| Compound | Theory | Remark | Calculated band gap (tail states included) [eV] |
|---|---|---|---|
| a-Si0.9Sc0.1O1.04N0.61 | HSE06 | a learned potential made the glass | 4.226 |
| a-SiO2-SrO-La2O3 (molar ratio 54.4:43.1:2.6) | r²SCAN | a learned potential made the glass | 4.412 |
| amorphous Si93Y7 oxynitride with 23% N | r²SCAN | a learned potential made the glass | 3.716 |
| amorphous Si45Ta43Y12 oxide | HSE06 | a learned potential made the glass | 5.076 |